First-principles data

Pb3Si5C4Ge4 [P3m1], at 5 GPa
functional: WC
density of states within about 0.4 eV of the Fermi level: 0.176 states/eV per atom

Ti4Co7Ge6 [No. 229], lattice fixed to that of Zr4Co7Ge6
functional: PBE+rVV10L
density of states within about 0.4 eV of the Fermi level: 0.798 states/eV per atom